DFT results

Sb₂Os₂O₇ (Fd3̄m, cubic); SevenNet-0 (machine-learned potential); Hill-averaged shear modulus G_H: 69.75 GPa; modulus of elasticity (Hill average): 188.8 GPa; c11: 296.5 GPa; c12: 173.6 GPa; c44: 75.88 GPa; ν_H: 0.353
SrAg2BiP (I4mm); PBEsol; volume per atom: 23 Å^3/atom
fluorite HfO₂; PET-MAD-S 1.6 (machine-learned potential); minimum optical phonon frequency ω_min at the Γ point (imaginary modes negative): 227.8 cm-1
K₂Na₂OCl₂ (I4/mmm, tetragonal); SevenNet-l3i5 (machine-learned potential) (remark: without LO-TO splitting); top zone-centre optical mode: 385 cm-1
indium lithium oxide (InLiO) (P4/mmm, tetragonal), under biaxial strain of +1.5% in the (110) plane; PBEsol; minimum optical phonon frequency ω_min at the Γ point (imaginary modes negative): 86.47 cm-1
FeNbAs₂Cl₂ (P6̄m2, hexagonal), ferromagnetic (101̄0) planes stacked antiferromagnetically; PBE+D3(BJ); calculated bandgap: 0.0 eV
Ti₇CN₆ (R3̄m, rhombohedral), -1.2% [11̄00] uniaxial strain; r2SCAN; volume per atom: 10 Å^3/atom
TaW3Se8 (Pmm2), +3% biaxial strain in the (010) plane, other dimensions held; PBE+D3(BJ) (remark: doubtful); electronic density of states near the Fermi level (within about 0.4 eV): 0.250 states/eV per atom